Q: What does r2SCAN meta-GGA give for FeIr$_{2}$Rh(110) surface (space group Pmm2, orthorhombic) (d$_{slab}$ = 4.3 Å) (remark: not the ground state; doubtful: it includes the strain energy of another functional's geometry)?
A: The γ$_{surf}$ is 2.2 J/m².

Q: What does GGA-PBEsol give for the (11-20) surface of TiAlN2 (space group R-3m) (5.8 Å film)?
A: The work function φ is 4.0 eV.